Simulation summary

At the PET-OMAD-S (machine-learned potential) level, In5PAsSb3 in Imm2, orthorhombic shows a minimum optical phonon frequency ω_min at the Γ point (imaginary modes negative) of 34.40 cm⁻¹.

At the MACE-MPA-0 (machine-learned potential) level, BaCu2In in P63/mmc, hexagonal shows a minimum optical phonon frequency ω_min at the Γ point (imaginary modes negative) of 36.55 cm⁻¹.

At the LDA level, BaCu4P2 in C2/m shows a minimum optical phonon frequency ω_min at the Γ point (imaginary modes negative) of 84.25 cm⁻¹.

According to PET-OMat-S (machine-learned potential), HfCo4Ge6 in I-42m, tetragonal has a minimum optical phonon frequency ω_min at the Γ point (imaginary modes negative) of 71.10 cm⁻¹.

At the PBEsol level, IrNi5 in Cm, monoclinic shows a minimum optical phonon frequency ω_min at the Γ point (imaginary modes negative) of 115.0 cm⁻¹.

At the PET-OMat-S (machine-learned potential) level, ZrIrP in Pnma shows a minimum optical phonon frequency ω_min at the Γ point (imaginary modes negative) of 80.16 cm⁻¹.

According to PET-OMat-S (machine-learned potential), RhZn2Ga in P63/mmc, hexagonal has a minimum optical phonon frequency ω_min at the Γ point (imaginary modes negative) of 64.60 cm⁻¹.

According to PBEsol, In4HgTe3 in P2/c has a minimum optical phonon frequency ω_min at the Γ point (imaginary modes negative) of 23.99 cm⁻¹.

According to PET-OMat-S (machine-learned potential), RuZn2Si in P63/mmc, hexagonal has a minimum optical phonon frequency ω_min at the Γ point (imaginary modes negative) of 92.44 cm⁻¹.

According to PBEsol, SrNi4P2 in P42/mnm, tetragonal has a minimum optical phonon frequency ω_min at the Γ point (imaginary modes negative) of 114.2 cm⁻¹.

According to PBEsol, Ru2Ni2Cu in I4/mmm, tetragonal has a minimum optical phonon frequency ω_min at the Γ point (imaginary modes negative) of 131.5 cm⁻¹.

At the PBEsol level, TiPSe in Immm, orthorhombic shows a minimum optical phonon frequency ω_min at the Γ point (imaginary modes negative) of 137.9 cm⁻¹.